Computed values

BAs (F-43m) with Sn on 1.56% of the B sites (5.7×10²⁰ cm⁻³), periodic array of neutral dopants, at the undoped r2SCAN lattice, no spin-orbit coupling; TASK on r2SCAN geometries (remark: the same calculation in HSE06 missed its lab check); Fermi level above the valence band edge 1.671 eV; optical effective mass of the electrons 0.316 m_e; unscreened plasma energy 1.58 eV
germanium-doped Zn2SnO4 (P4122) (Ge on 3.12% of Zn sites, 7.7 × 10²⁰ Ge atoms per cm³), periodically repeated neutral dopants, site with 6 O neighbors and point symmetry 2, r2SCAN lattice constants of the pristine host, no SOC; TASK on r2SCAN geometries (remark: the same calculation in HSE06 missed its lab check; another form is close in energy, and other methods may prefer it; the Fermi level is uncertain); Fermi level above the valence band edge 4.009 eV; rise of the absorption edge 1.113 eV
Pmc21 MgZnO2 doped with 1.3×10^21 cm^-3 Si on Zn sites (6.25% substitution), ordered alloy, periodically repeated neutral dopants, lattice constants fixed at the undoped r2SCAN values, no SOC; HSE06 on r2SCAN geometries (remark: this method missed its lab check); Fermi level above the valence band edge 5.142 eV; rise of the absorption edge 1.327 eV; optical effective mass of the electrons 0.556 m_e; unscreened plasma energy 2.56 eV
BP (F-43m) with Te on 1.56% of the P sites (6.7×10²⁰ cm⁻³), periodic array of neutral dopants, at the undoped r2SCAN lattice, no spin-orbit coupling; r2SCAN (remark: the same calculation in HSE06 missed its lab check); Fermi level above the valence band edge 1.570 eV; optical effective mass of the electrons 0.378 m_e; unscreened plasma energy 1.56 eV
F-43m GaSb host with tin incorporated at 3.12% of the gallium lattice positions (5.5×10²⁰ cm⁻³), regular array of uncharged dopant atoms, r2SCAN+rVV10-optimized cell of the undoped host, spin-orbit effects omitted; r2SCAN (remark: the same calculation in HSE06 missed its lab check; the sampled k-points may miss some valleys); Fermi level above the valence band edge 1.014 eV; rise of the absorption edge 0.556 eV; optical effective mass of the electrons 0.173 m_e; unscreened plasma energy 2.09 eV